First-principles data

Crystal; Space group; System; Method; Remark; Result
Lu6AlGaN2; Fm-3m; on the lattice of Sc6AlGaN2; HSE06; -; density of states within about 0.2 eV of the Fermi energy 0.267 states/eV per atom
NbHf2C3; P-3m1; +0.8% uniaxial strain along [0001]; PBEsol; -; "density of states within about 0.2 eV of the Fermi energy 0.267 states/eV per atom; strain energy 1.133 meV/atom; axial stress under uniaxial loading (tensile positive) 3.618 GPa"
InHf4B2P; P-6m2; on the lattice of Nb4InB2P; optB88-vdW; -; density of states within about 0.2 eV of the Fermi energy 0.480 states/eV per atom
AuPt2; Fd-3m; -; AM05; doubtful; density of states within about 0.2 eV of the Fermi energy 0.468 states/eV per atom
MgRuSn; Pmmm; -; HISS; -; "density of states within about 0.2 eV of the Fermi energy 0.332 states/eV per atom; Fermi-surface average of vF 8.778 10⁵ m/s; GH 59.45 GPa; E_VRH 150.8 GPa; Poisson's ratio (Hill) 0.269; longitudinal sound speed in the polycrystalline material 5.267 km/s"
ZrYF6; Fm-3m; -; LDA; -; density of states within about 0.2 eV of the Fermi energy 0.884 states/eV per atom
PtSc2O2; I4/mmm; -; HSE06; doubtful; density of states within about 0.2 eV of the Fermi energy 0.063 states/eV per atom
ZnYSr; P4/nmm; -; MS-B86bl; -; density of states within about 0.2 eV of the Fermi energy 1.119 states/eV per atom
RhNa2; Fm-3m; at 4 GPa; r2SCAN+SOC; -; "density of states within about 0.2 eV of the Fermi energy 1.169 states/eV per atom; largest on-site spin moment 0.082 μB; largest absolute orbital contribution to an atom's magnetic moment 0.038 μB"
CuRuMo2; Cmmm; -; r2SCAN+D3(BJ); -; "density of states within about 0.2 eV of the Fermi energy 0.642 states/eV per atom; Fermi-surface average of vF 4.865 10⁵ m/s"
TiPdAu; I4mm; -1% biaxial strain in the (110) plane; HSE06; -; "density of states within about 0.2 eV of the Fermi energy 0.332 states/eV per atom; Fermi-surface average of vF 5.305 10⁵ m/s; strain energy 3.721 meV/atom; mean in-plane normal stress in the tension-positive convention -3.897 GPa"
Sc4PAsBi2; P2/m; +1.8% shear strain between [010] and [001]; r2SCAN+SOC; -; "density of states within about 0.2 eV of the Fermi energy 0.250 states/eV per atom; strain energy 1.126 meV/atom; stress in shear 0.866 GPa"